compound	space group	case	functional	remark	overall reaction energy per atom removed [eV]
(01-12) InF3 surface	-	reaction In* + 3 F* + 3 CH3OH(g) → In vacancy + In(OCH3)3(g) + 3 HF(g) at a top In atom (originally bonded to 6 F), A = 1.17 nm² per surface cell	RPBE//r2SCAN+rVV10	r2SCAN+rVV10 missed its lab check on which materials etch	4.50
HfO2(-111) (monoclinic, fluorinated surface, 18.3 F/nm²)	-	reaction Hf* + 4 F* + Zn(C2H5)2(g) → Hf vacancy + HfF3(C2H5)(g) + ZnF(C2H5)(g) at a top Hf atom (originally bonded to already come out onto the surface, 6.3 Å from its site, and has 6 F), surface: rebuilt, cell area: 1.31 nm²	HSE06-D3(BJ)//r2SCAN+rVV10	r2SCAN+rVV10 missed its lab check on which materials etch; the surface has many rebuilt forms, and lower ones may exist; the surface is metastable, as it has a lower form	3.66
fluorinated β-Ga2O3(010) with 11.6×10¹⁴ F/cm²	-	reaction Ga* + 3 F* + 2 Hacac(g) → Ga vacancy + GaF(acac)2(g) + 2 HF(g) at a top Ga atom (originally bonded to 3 F and 2 O), A = 1.37 nm² per surface cell	RPBE//r2SCAN+rVV10	r2SCAN+rVV10 missed its lab check on which materials etch; the surface is metastable, as it has a lower form	1.76
HfF4(100) + 1 HfF4 unit	-	reaction Hf* + 4 F* + 4 Al(CH3)3(g) → Hf(CH3)4(g) + 4 AlF(CH3)2(g) at the added Hf atom (originally bonded to 6 F), A = 1.52 nm² per surface cell	RPBE//r2SCAN+rVV10	r2SCAN+rVV10 missed its lab check on which materials etch	1.20
a-Al2O3 with 7.2 F/nm²	-	reaction Al* + 3 F* + 3 Hacac(g) → Al vacancy + Al(acac)3(g) + 3 HF(g) at a top Al atom (originally bonded to 2 O and 2 F), A = 1.11 nm² per surface cell	HSE06-D3(BJ)//r2SCAN+rVV10	r2SCAN+rVV10 missed its lab check on which materials etch; one patch of a glass that a learned potential made; the surface is metastable, as it has a lower form	2.04
GaF3(01-12) (6-fold coordinated site)	-	reaction Ga* + 3 F* + Hacac(g) → Ga vacancy + GaF2(acac)(g) + HF(g) at a top Ga atom (originally bonded to 6 F), A = 2.01 nm² per surface cell	ωB97M-V//r2SCAN+rVV10	r2SCAN+rVV10 missed its lab check on which materials etch	3.28
α-AlF3(01-12) with one added AlF3 unit	-	reaction Al* + 3 F* + 2 H(Me2amd)(g) → AlF(Me2amd)2(g) + 2 HF(g) (Me2amd = N,N'-dimethylacetamidinate) at the added Al atom (originally bonded to 5 F), 1.92 nm² cell	rev-vdW-DF2//r2SCAN+rVV10	r2SCAN+rVV10 missed its lab check on which materials etch	3.10
HfF4 bulk	C2/c	etch reaction HfF4(s) + 2 PEt3(g) → HfF4(PEt3)2(g)	ωB97M-V//r2SCAN+rVV10	only r2SCAN+rVV10 has a lab check's verdict	0.87
amorphous AlOF	-	reaction Al* + 3 F* + 3 SiI4(g) → Al vacancy + AlI3(g) + 3 SiFI3(g) at a top Al atom (originally bonded to 4 F and 2 O), in a rebuilt form of the surface, 1.39 nm² cell	rev-vdW-DF2//r2SCAN+rVV10	r2SCAN+rVV10 missed its lab check on which materials etch; one site of one small amorphous model	4.18
clean Y2O3(111) surface of the bixbyite phase	-	reaction Y* + 3 HCl(g) + PMe3(g) → Y vacancy holding 3 H + YCl3(PMe3)(g) at a top Y atom (originally bonded to 5 O), A = 1.94 nm² per surface cell	HSE06-D3(BJ)//r2SCAN+rVV10	not checked against measurements	-1.73
ZrO2(-111) (monoclinic, fluorinated surface, 18.0 F/nm²)	-	reaction Zr* + 4 F* + 4 HCl(g) → Zr vacancy + ZrCl4(g) + 4 HF(g) at a top Zr atom (originally bonded to already come out onto the surface, 6.4 Å from its site, and has 6 F), surface: rebuilt, cell area: 1.33 nm²	r2SCAN+rVV10	this method missed its lab check on which materials etch; the surface has many rebuilt forms, and lower ones may exist; the surface is metastable, as it has a lower form	3.32
a-ZrF4	-	reaction Zr* + 4 F* + Al(CH3)3(g) → Zr vacancy + ZrF3(CH3)(g) + AlF(CH3)2(g) at a top Zr atom (originally bonded to 6 F), A = 1.39 nm² per surface cell	ωB97M-V//r2SCAN+rVV10	r2SCAN+rVV10 missed its lab check on which materials etch; one site of one small amorphous model	3.19
fluorinated wurtzite ZnO (10-10) surface with an F coverage of 11.9 nm⁻²	-	reaction Zn* + 2 F* + 2 PEt3(g) → Zn vacancy + ZnF2(PEt3)2(g) at a top Zn atom (originally bonded to 4 F and 1 O), A = 1.34 nm² per surface cell	RPBE//r2SCAN+rVV10	not checked against measurements; the surface is metastable, as it has a lower form	0.21
bulk LaF3	P-3c1	etch reaction LaF3(s) + TMEDA(g) → LaF3(TMEDA)(g) (TMEDA = tetramethylethylenediamine)	RPBE//r2SCAN+rVV10	only r2SCAN+rVV10 has a lab check's verdict	1.32
ZnF2(110) with one added ZnF2 unit	-	reaction Zn* + 2 F* + Al(CH3)3(g) → ZnF(CH3)(g) + AlF(CH3)2(g) at the added Zn atom (originally bonded to 5 F), 1.65 nm² cell	RPBE//r2SCAN+rVV10	r2SCAN+rVV10 missed its lab check on which materials etch	-0.76
In2O3 bulk	Ia-3	etch reaction 1/2 In2O3(s) + 3 HCl(g) + NH3(g) → InCl3(NH3)(g) + 1.5 H2O(g)	RPBE//r2SCAN+rVV10	only r2SCAN+rVV10 has a lab check's verdict; the last uptake includes an O atom's return to its site	-2.19
NiCl2 bulk	R-3m	etch reaction NiCl2(s) + Htfac(g) → NiCl(tfac)(g) + HCl(g) (tfac = trifluoroacetylacetonate)	RPBE//r2SCAN+rVV10	only r2SCAN+rVV10 has a lab check's verdict	0.94
amorphous HfOF2	-	reaction Hf* + 4 F* + Hhfac(g) → Hf vacancy + HfF3(hfac)(g) + HF(g) at a top Hf atom (originally bonded to 6 F), 1.39 nm² cell	RPBE//r2SCAN+rVV10	r2SCAN+rVV10 missed its lab check on which materials etch; one site of one small amorphous model	0.97